First-principles data

monoclinic Zr2GeSiO8 [C2, No. 5] by DFT (PBEsol) (remark: doubtful) → hole effective mass (harmonic mean over directions) 2.824 mₑ